According to PBEsol, migration of the H interstitial in 3C-SiC [F-43m, cubic] (path: the lowest for long-range travel, charge +1) (remark: not checked against measurements) has a ΔP<sub>min</sub>, lowest principal value of the transition-state elastic dipole tensor less the orientational average of the ground-state one (P > 0 for expansion) of -5.9 eV, a second-largest eigenvalue of the migration dipole tensor P<sub>sad</sub> − ⟨P<sub>gs</sub>⟩, ground state averaged over its orientations, positive sign for dilation of 1.5 eV and a ΔP<sub>max</sub>, largest principal elastic dipole of the transition state after subtracting the orientation-averaged ground-state dipole (positive for dilatation of the crystal) of 1.7 eV.